When the reaction HfCpCl3 → Hf(C5H5)Cl2* + Cl* (HfCpCl3 = trichloro(cyclopentadienyl)hafnium) on hydroxylated monoclinic ZrO2(-111) facet bearing 4.5 bridging OH groups per square nanometer (1.33 nm² periodic slab, gas held at 10 Pa) is calculated with transition-state theory on HSE06-D3(BJ)//r2SCAN+rVV10 (remark: r2SCAN+rVV10 missed its lab check on sticking probabilities; includes a rearrangement of the surface), the Arrhenius activation energy for reaction from the adsorbed state (250 °C) is 0.83 eV, the log10 k_fwd (k_fwd in s⁻¹, adsorbed reactant) at 250 °C is 4.3 and the log10 of the one-way (forward) rate per site in s⁻¹ at 250 °C, with no reverse reaction is 3.9. We ran transition-state theory on optB88-vdW//r2SCAN+rVV10 on the reaction [C5H7O2]* + Mo(NtBu)2(NMe2)2 → NMe2* + [C5H7O2]Mo(NtBu)2(NMe2) (Mo(NtBu)2(NMe2)2 = bis(tert-butylimido)bis(dimethylamido)molybdenum) at a full inhibitor layer of acetylacetone (enol) (bound by Hacac + NH2* → C5H7O2* + NH3; 3.4 per nm²) on amorphous Si3N4 with surface densities of 4.3 NH2 and 4.3 NH per nm² (1.16 nm² periodic slab, gas held at 10 Pa) (remark: not checked against measurements; crowded by its periodic images; from a constrained structure, not a true saddle; its edge-sharing tetrahedra may be unusually reactive; one patch of a glass that a learned potential made; the slab has a lower form; with estimated vibrations) and found that its Arrhenius activation energy for reaction from the adsorbed state (250 °C) is 5.65 eV and its log10 k_fwd (k_fwd in s⁻¹, adsorbed reactant) at 250 °C is -43.8. We ran transition-state theory on r2SCAN+rVV10 on the reaction Hf(NMe2)4 → C8H23HfN4* + H* (by C-H scission; Hf(NMe2)4 = tetrakis(dimethylamido)hafnium) at a full inhibitor layer of 3-hexyne (bound by hexyne → C6H9* + ½ H2; 3.4 per nm²) on clean (0001) surface of cobalt (1.47 nm² periodic slab, gas held at 10 Pa) (remark: not checked against measurements; a higher saddle may lie on the way; with estimated vibrations) and found that its Arrhenius activation energy for reaction from the adsorbed state (250 °C) is 2.22 eV, its log10 of the forward prefactor in s⁻¹ at 250 °C, with the adsorbed state as the initial state is 9.9, its log10 k_fwd (k_fwd in s⁻¹, adsorbed reactant) at 250 °C is -11.4 and its log10 of the reaction probability at 250 °C is -24.3. We ran transition-state theory on optB88-vdW//r2SCAN+rVV10 on the reaction PH2(tBu) → PH(tBu)* + H* (PH2(tBu) = (tert-butyl)phosphine) on bare Si0.5Ge0.5(100), with buckled dimers (p(2×2)) (1.22 nm² cell, gas at 10 Pa) (remark: r2SCAN+rVV10 missed its lab check on sticking probabilities; a lower path may exist; one random arrangement of the alloy) and found that its Arrhenius activation energy for reaction from the adsorbed state (250 °C) is 0.83 eV, its log10 k_fwd (k_fwd in s⁻¹, adsorbed reactant) at 250 °C is 4.8, its lg(k_rev/s⁻¹), T = 250 °C is 3.4 and its log10 of the one-way (forward) rate per site in s⁻¹ at 250 °C, with no reverse reaction is 4.2.